Simulation summary

When tetragonal Y4NiZn3 (space group P4/mmm, no. 123) is calculated with r2SCAN, the average interband dielectric loss factor ε″ over the 800–2500 nm band is 27.
We ran r2SCAN on trigonal Ba6PtAu (space group P-31c, no. 163) and found that its calculated band-gap energy is 0.00 eV.